DFT results

Formula & Symmetry & System & Method & Result \\
\hline
AuBi$_{2}$Zr$_{6}$ & P31m, #157 & - & OFR2 & N(E) within ~0.4 eV of E$_{F}$ 0.731 states/eV per atom \\
Ag$_{4}$Al$_{4}$Cd$_{3}$InSc$_{4}$ & Immm, #71 & - & r2SCAN-L & N(E) within ~0.4 eV of E$_{F}$ 0.660 states/eV per atom \\
Sn3Te & P4/mmm & Pb substituting for Sn (next to 4 Sn and 2 Te), 1 in 24 & r2SCAN+SOC & N(E) within ~0.4 eV of E$_{F}$ 0.419 states/eV per atom \\
CoSnPb & P4/mbm & - & r2SCAN & N(E) within ~0.4 eV of E$_{F}$ 0.695 states/eV per atom \\
Ca$_{3}$Mg$_{7}$Zn$_{2}$ & R$\bar{3}$m, #166 & zinc-site silver, 1 in 8 & LDA & N(E) within ~0.4 eV of E$_{F}$ 0.604 states/eV per atom \\
Au$_{7}$CuSn$_{8}$ & P$\bar{3}$m1, #164 & neutral gold-on-tin antisite (site 3 of 4), 48-atom cell & PBEsol & N(E) within ~0.4 eV of E$_{F}$ 0.342 states/eV per atom \\
CaO$_{6}$PtRa$_{2}$ & Fm$\bar{3}$m, #225 & oxygen-site nitrogen, 1 in 24 & r2SCAN & N(E) within ~0.4 eV of E$_{F}$ 0.637 states/eV per atom \\
Al$_{2}$Cu$_{4}$MnZn & P4/mmm, #123 & neutral manganese vacancy, 32-atom cell & PBEsol & N(E) within ~0.4 eV of E$_{F}$ 0.377 states/eV per atom; spin polarisation of the electronic states near the Fermi level -21.84 %; net μ$_{spin}$ per cell 9.028 μ_B; largest on-site spin moment 3.083 μ_B \\